Computed values

tetragonal Mn4OF6 (100) (P4_2/nmc), terminated by Mn2OF2 over 2 F, from the bulk band edges by HSE06 => ionisation energy 5.9 eV
orthorhombic K3AuSn4 (110) (Pmmn), terminated by half a plane of K over K and Sn, from the bulk band edges by HSE06 => ionisation energy 2.9 eV
monoclinic CaBiCuS3 (001) (P2_1/m), terminated by S over S and Bi, from the bulk band edges by r2SCAN => ionisation energy 4.8 eV
Na3Ca3AlP4 (P63mc), (10-10) surface, ending in Ca over 2 Na, from the bulk band edges by HSE06 => ionisation energy 2.8 eV
KNdW2O8 (C2/m), (11-1) surface, ending in O over O, from the bulk band edges by HSE06 (remark: 4f levels left out) => ionisation energy 8.2 eV
hexagonal BaAl2O4 (0001) (P6_3), terminated by 4 Al over 3 O, from the bulk band edges by HSE06 => ionisation energy 7.4 eV
monoclinic C9H6CoN6O2 (40-1) (C2/m), terminated by N (out of C2H4N) over 3 N (out of C2N3), 2 C (out of C2N3), H2N, N, 2 O, C, C2H4 (out of C2H4N) and 2 C, from the bulk band edges by HSE06 => ionisation energy 6.7 eV
orthorhombic SnS (130) (Cmc2_1), terminated by S over Sn, from the bulk band edges by HSE06 => ionisation energy 5.5 eV; vs observed: SnS (Pnma): ionisation energy 4.71 eV (single crystal, 300 K, XPS)
olivine-type NaHoGeO4 (110), terminated by 2 O over GeO2, from the bulk band edges by r2SCAN (remark: 4f levels left out) => ionisation energy 6.9 eV
KNH2SO3 (Pbcm), (010) surface, ending in 2 O over 2 H, from the bulk band edges by r2SCAN => ionisation energy 7.5 eV
tetragonal Ti2Pt2GaBi (101) (I-42d), terminated by TiBi over Pt, from the bulk band edges by r2SCAN => ionisation energy 4.4 eV
monoclinic MgMn2O4 (11-1) (Cm), terminated by half a plane of Mg over 2 O, from the bulk band edges by r2SCAN+U => ionisation energy 4.6 eV
KNbF6 (P42/mcm), (110) surface, ending in F over 2 F, from the bulk band edges by r2SCAN => ionisation energy 9.8 eV
orthorhombic La2MgO4 (111) (Cmce), terminated by O over O and La, from the bulk band edges by HSE06 => ionisation energy 5.3 eV
tetragonal Hf7ZrO16 (101) (I-4m2), terminated by 2 O over 2 O and 4 Hf, from the bulk band edges by HSE06 => ionisation energy 8.2 eV
chalcopyrite CuBSe2 (110), terminated by Se over CuB, from the bulk band edges by r2SCAN => ionisation energy 4.9 eV